DFT results

formula  system  method  remark  result
P42/mnm phase of SnO₂ containing 1.7×10²¹ antimony atoms per cm³ in place of 6.25% of its tin atoms  periodic array of neutral dopants, at the undoped r2SCAN lattice, no spin-orbit coupling  TASK on r2SCAN geometries  not checked against measurements  Fermi energy measured from the bottom of the conduction band for rigid filling of the undoped host bands with as many electrons 1.494 eV; rigid-band density of states at the Fermi level of the undoped host at the same electron concentration 2.3e+21 per eV per cm³
Ge:As (Fd-3m, [As] = 8.1×10²⁰ cm⁻³, 1.85% of Ge sites)  periodic array of neutral dopants, at the undoped r2SCAN lattice, no spin-orbit coupling, conduction band edge taken at L  HSE06 on r2SCAN geometries  not checked against measurements  Fermi energy measured from the bottom of the conduction band for rigid filling of the undoped host bands with as many electrons 0.428 eV; rigid-band density of states at the Fermi level of the undoped host at the same electron concentration 5e+21 per eV per cm³
F-43m InP host with silicon incorporated at 3.12% of the indium lattice positions (6.1×10²⁰ cm⁻³)  periodic array of neutral dopants, at the undoped r2SCAN+rVV10 lattice, no spin-orbit coupling  r2SCAN  not checked against measurements; the Fermi level is uncertain; the sampled k-points may miss some valleys  EF − EC 0.935 eV
Si:Sb (Fd-3m, [Sb] = 3.9×10²⁰ cm⁻³, 0.781% of Si sites)  periodic array of neutral dopants, at the undoped r2SCAN lattice, no spin-orbit coupling  TASK on r2SCAN geometries  not checked against measurements  Fermi energy measured from the bottom of the conduction band for rigid filling of the undoped host bands with as many electrons 0.168 eV; rigid-band density of states at the Fermi level of the undoped host at the same electron concentration 4e+21 per eV per cm³